Calculations on Ta on Si's site at the Frank partial of vacancy type in Si (space group Fd-3m) (Burgers vector 1/3⟨111⟩, line along ⟨110⟩, fault plane (111), core structure: 5/7 ring, with every atom fourfold, one defect per 15.4 Å of line) with DFT-r2SCAN (remark: this method missed its lab check) yield a segregation energy to the dislocation for charge state 0, sign chosen so that positive means attraction of 2.15 eV, a segregation energy to the dislocation for charge state +1, sign chosen so that positive means attraction of 2.24 eV and a segregation energy to the dislocation for charge state -1, sign chosen so that positive means attraction of 2.08 eV. With dielectric-dependent r²SCAN hybrid on r²SCAN geometries, we obtain for Mg_In at the In core of the 90° Shockley partial dislocation in InP (indium(III) phosphide) (space group F-43m, no. 216) (Burgers vector 1/6⟨112⟩, line along ⟨110⟩, glide plane (111), core structure: glide set, with the double-period reconstruction, one defect per 16.7 Å of line) (remark: the same calculation in r2SCAN missed its lab check in Si; includes the potential of a charged line, which depends on the cell) an E_bind to the dislocation, positive when bound, E_F at 64% of E_g from the valence band maximum, q_core = +1 and q_bulk = -1 of 0.29 eV. With HSE06 on r²SCAN geometries, we obtain for substitutional Mg on the Si site at the C-core 90° Shockley partial in SiC (carborundum) (space group F-43m, no. 216) (Burgers vector 1/6⟨112⟩, line along ⟨110⟩, glide plane (111), core structure: glide set, with the double-period reconstruction, one defect per 12.3 Å of line) (remark: the same calculation in r2SCAN missed its lab check in Si) an E_b to the dislocation (E_b > 0 attractive), E_F − E_VBM = 0.55 eV of 2.05 eV and an E_b to the dislocation (E_b > 0 attractive), E_F − E_VBM = 2.23 eV of 1.10 eV. Calculations on Sc substituting for Al at a c-type threading screw dislocation (TSD) in AlN (aluminium nitride) (space group P6_3mc, no. 186) (b = [0001], line direction [0001], lowest-energy core found, one defect every 10.0 Å along the line) with HSE06 on r²SCAN geometries (remark: the same calculation in r2SCAN missed its lab check in Si) yield an E_b to the dislocation (E_b > 0 attractive), E_F − E_VBM = 1.8 eV of 2.48 eV and an E_b to the dislocation (E_b > 0 attractive), E_F − E_VBM = 3.94 eV of 2.88 eV.